Computed values

r2SCAN+rVV10 run on H-saturated Ge(100)-2×1 (two H per dimer, one on each Ge), band of the rock of CH3 bonded to Si (mixed with the antisymmetric Si-C stretch of CH3 bonded to Si; the 2nd highest in wavenumber of 3 such; 2 modes per cell) at the reacting site after the step Ge-H* + SiMe3(NMe2) → Ge-SiMe3* + HNMe2, supercell cross-section 1.3 nm² (remark: not checked against measurements; this method's intensities are noisy on Si and Ge, and weak ones by twofold or more; the product may have lower forms) finished: infrared intensity per cell for polarization perpendicular to the surface = 0.4 km/mol
r2SCAN+rVV10 run on amorphous HfO2 surface carrying 6.7 × 10¹⁴ OH/cm², band of the bend of OH bonded to Hf (mixed with the bend of OH bonded to two Hf; the lower in wavenumber of 2 such; one mode per cell), supercell cross-section 1.2 nm² (remark: not checked against measurements; one small patch, and a learned potential made the glass) finished: infrared intensity per cell for polarization perpendicular to the surface = 9.6 km/mol